| compound | space group | system | theory | remark | result |
|---|---|---|---|---|---|
| scission of the Si-N bond of SiF3-NHSi(OH)3 (a Si3N4 model cluster) by HF2⁻ in aqueous solution | - | 3 additional explicit water molecules, 1 M etchant, associative mechanism | LC-ωPBE-D3(BJ)/SMD//B3LYP-D4 | this method missed its lab check; ωB97M-V's Si-N barriers are far below those from measured etch rates | Gibbs free energy barrier at 25 °C (largest rise from the reactants or any preceding minimum) 28.1 kJ mol⁻¹; log₁₀(k_TST/s⁻¹) per bond (25 °C, [etchant] = 1 M) 7.9 |
| hydrogen-terminated germanium (100)-(2×1) with one hydrogen atom at each end of every dimer | - | band of the bend of GeH bonded to three Ge (4 modes per cell) at the reacting site after the step Ge-H* + MoO2Cl2 → Ge-MoO2Cl* + HCl, cell area 1.3 nm² | rev-vdW-DF2 | the product may have lower forms | intensity-weighted harmonic frequency ΣI_iω_i/ΣI_i 515 cm⁻¹ |
| hydroxylated α-Al2O3(0001) at 15.3 bridging OH per 100 Å² after adsorbing 5.8 HCl per 100 Å² | - | reaction HCl(g) → HCl(surface, split or whole), 1.37 nm² surface cell | RPA@PBEsol//r²SCAN+rVV10 | not checked against measurements | cumulative average reaction energy up to this coverage, starting from zero -0.43 eV |
| electron-impact fragmentation of GeH2(C2H4) gas into the anion GeH2⁻ and the cation C2H4⁺ | - | - | CCSD(T)//ωB97X-D3(BJ) | not checked against measurements | minimum energy thermochemically required for the reaction at 0 K 10.11 eV |
| OH-covered 4H-SiC (0001) face (one OH per topmost silicon atom) | - | Cl atom (bonded to Al; accepting an H bond from O) of intact adsorbed AlMe2Cl, adsorbate coverage of 1.02 per nm² | r²SCAN ΔSCF on r²SCAN+rVV10 geometries | not checked against measurements; an idealized termination | core-level Cl 2p3/2 binding-energy shift (relative to Cl bonded to Al in gaseous AlMe2Cl) -2.12 eV; initial-state part of the Cl 2p3/2 shift (relative to Cl bonded to Al in gaseous AlMe2Cl) -0.89 eV; final-state (screening) part of the Cl 2p3/2 shift (relative to Cl bonded to Al in gaseous AlMe2Cl) -1.23 eV |
| HfO2 | Pca21 | vacancy of Hf, net spin 1 μB at charge -1 and 0 μB at charge -2 | DD-r²SCAN | such barriers missed their lab check, and real ones can be far lower | classical barrier for electron capture at charge state -1 (configuration-coordinate diagram) 1.62 eV; Marcus-theory energy barrier to electron capture, initial charge -1 1.43 eV; Marcus barrier for valence-band hole capture by the -2 charge state 0.07 eV |
| lithium and indium co-doped ZnO, rocksalt phase, at 4.17% and 4.17% of the cation sites, respectively | - | fully relaxed, single Zn44Li2In2O48 SQS | r²SCAN+rVV10 | this method missed its lab check | ΔE relative to wurtzite 116.4 meV per formula unit |
| Si2N2O on Si(001) | - | mean line of the regular Si atoms inside the amorphous Si2N2O in a stack | PBEsol ΔSCF on HSE06 geometries | one small model of the interface; the frozen core made Si's shifts 12% too large in test molecules; includes this model's interface dipole | Si 2p XPS peak shift towards higher binding energy from the average position inside the elemental silicon 2.61 eV |
| acid hydrolysis of the Si–F bond in Si(SiH3)3–F (a cluster model of halogen-etched silicon) by H3O⁺ in aqueous solution | - | no further explicit waters, etchant at 1 mol/L, direct path with no adduct | DLPNO-CCSD(T)/CBS//B3LYP-D4 plus ωB97M-V/SMD solvation | this method missed its lab check; with so few waters the separated reactants lie too high, so the etchant seems too reactive | Gibbs free energy barrier at 25 °C (largest rise from the reactants or any preceding minimum) 194.3 kJ mol⁻¹; log₁₀(k_TST/s⁻¹) per bond (25 °C, [etchant] = 1 M) -21.2 |
| gaseous SbH2(iPr) | - | name: dihydrido(isopropyl)antimony | binary-encounter-Bethe (BEB) theory on Hartree-Fock orbitals with an ωB97M-V threshold | not checked against measurements | Maxwell-averaged electron ionisation rate coefficient ⟨σv⟩ at Te = 2 eV 5.3e-16 m³/s; Maxwell-averaged electron ionisation rate coefficient ⟨σv⟩ at Te = 3 eV 3.7e-15 m³/s; Maxwell-averaged electron ionisation rate coefficient ⟨σv⟩ at Te = 5 eV 2.2e-14 m³/s; Maxwell-averaged electron ionisation rate coefficient ⟨σv⟩ at Te = 10 eV 1e-13 m³/s |
| H_i defect in amorphous In-Zn oxide, cation ratio In:Zn = 5:1 | - | - | DD-PBE0 + transition-state theory with r²SCAN prefactors | a learned potential made the glass; the activation energy is too high, to judge by measurements | standard deviation over samples of Ea for defect diffusion, charge state +1, T from 100 to 400 °C 0.13 eV |
| rutile stannic oxide | - | N substituting for O (N_O), charge +1, spin 1, about Cs symmetry, nucleus: Sn with 5 O at 1.99 to 2.06 Å and 1 N at 2.43 Å, 2.43 Å from the atom with the most spin | HSE06 | this charge is never the stable one; the isotropic part lacks core polarization | Fermi contact term of the ¹¹⁹Sn hyperfine interaction 296 MHz; anisotropic ¹¹⁹Sn hyperfine coupling constant b (A∥ = a + 2b) -6.99 MHz |
| the gas-phase dissociative ionization e⁻ + GaH3(CO) → GaH3⁺ (as loosely held pieces) + CO + 2 e⁻ | - | - | PBE0-D3(BJ)//ωB97X-D3(BJ) | not checked against measurements | minimum energy thermochemically required for the reaction at 0 K 10.45 eV |
| AlMe2Cl adsorbed on hydroxylated MgO(111), with 13.1 bridging OH per nm² | - | 1.09 intact molecules per nm² | HSE06-D3//r²SCAN+rVV10 | not checked against measurements | E_ads (vs. ½ [AlMe2Cl]2) -1.57 eV |
| tellurium–rhenium neutral-atom pair in isolation | - | lowest state found, E(AB) − E(A) − E(B) | scalar-relativistic MP2 | not checked against measurements | interaction energy at a separation of 0.4 Å 8446.1 eV |
| substitutional Cl on the Rh site at the Σ3 (111)[1-10] symmetric tilt grain boundary of CsCl-type RhAl | - | Γ = 1/0.61 atoms/nm² | r²SCAN | not checked against measurements; a lower, rearranged form isn't counted; the fracture surfaces are metastable | Rice-Wang change in work of separation per solute atom, solute at its most stable site on either fracture surface (negative if embrittling) -4.18 eV; Δ(2γ_int), solute at its most stable site on either fracture surface -1.09 J/m^2; free-surface segregation energy ΔE_seg^FS in RhAl, relative to the solute on a substitutional bulk site, for the most stable site on either fracture surface (negative = segregation favored) -6.37 eV |
| MoO2Cl2* → MoOCl2* + O* on Mo(321) precovered with 10.8 O/nm² | - | surface cell area 1.11 nm² | harmonic transition-state theory on r²SCAN+rVV10//rev-vdW-DF2 | the same calculation in rev-vdW-DF2 missed its lab check on clean surfaces' barriers; the layer rearranges into a higher form than its reference, and a lower one may exist; an adsorbed state may be short-lived; the barrier may be far too high, as the path may not begin at the reactant's lowest pose; the saddle has no imaginary mode on a rigid slab; an earlier saddle may be higher; may be too fast, as any rise to the separated fragments isn't counted | log10 k_fwd (s⁻¹) at 200 °C 4.4; log10 k_fwd (s⁻¹) at 300 °C 5.9; log10 k_fwd (s⁻¹) at 400 °C 6.9 |
| wurtzite Al0.75Sc0.25N with Be on 18.8% of the cation sites and compensating vacancies on 6.25% of the N sites | - | zero stress, one Al27Sc12Be9N45 SQS supercell, coherent switching path through the planar layered-hexagonal structure | LDA | not checked against measurements | ferroelectric switching energy barrier 56.2 meV per formula unit; end-point energy difference of the switching path (final minus initial) at fixed dopant arrangement 7.3 meV per formula unit; c-axis spontaneous polarization, half the polarization change on switching 88.3 μC cm⁻² |
| surface decomposition of SiBr2I2* to SiBrI2* + Br* on the Si termination of tetragonal-phase WSi2(112) | - | - | optB88-vdW//rev-vdW-DF2 | the same calculation in rev-vdW-DF2 missed its lab check; an adsorbate has partly split; a pose with a barely broken bond is lower | forward barrier Ea,fwd, referenced to the adsorbed reactant 0.15 eV |
| gas-phase dissociative ionization e⁻ + ZnMe(CH2Ph) → Zn(CH2Ph) + CH3⁺ + 2 e⁻ | - | - | ωB97M-V//ωB97X-D3(BJ) | not checked against measurements | minimum energy thermochemically required for the reaction at 0 K 12.83 eV |
| the reaction AlHF2* → AlF2* + H* on Ru(0001) | - | - | rev-vdW-DF2 | - | d(Al–H) at the transition state for the bond being cleaved 2.33 Å; magnitude of the imaginary vibrational wavenumber at the saddle point, slab kept rigid 387 cm⁻¹; net adsorbate charge at the transition state from Bader analysis 0.25 e; E_ZPE(TS) − E_ZPE(IS) -0.06 eV |
| the first intermediate in the aqueous cleavage of the Hf-O bond of Hf(OH)3-OHf(OH)3 (a cluster model of HfO2) by F⁻ | - | 1 further explicit water, etchant at 1 mol/L, a path on which the metal first binds the new group; at this point: with the bond whole and a new group other than water on the metal | ωB97M-V/SMD//B3LYP-D4 | - | Wiberg bond order between the central Hf and the leaving O 0.84; intrinsic atomic orbital (IAO) charge on the Hf center 1.78 e; IAO charge q(O) of the leaving atom -0.88 e; WBI(Hf–F, new bond) 0.61 |
| Me3Al on the unpassivated RuO2(110) surface | - | 0.85 intact molecules per nm² | vdW-DF2 | at best metastable, as a reacted form is lower in r2SCAN+rVV10 | shortest bond length between an Al atom of the adsorbate and an O atom of the surface 1.86 Å |
| amorphous InZnO_x (In/Zn = 1/1) | - | In atom (bonded to 5 O at 2.05 to 2.25 Å), sample 2, generated by quenching, no defect introduced | LAK on r²SCAN geometries | such values missed their lab check, which had only other elements; a learned potential made the glass | ¹¹⁵In nuclear quadrupole coupling constant (C_Q) 80 MHz |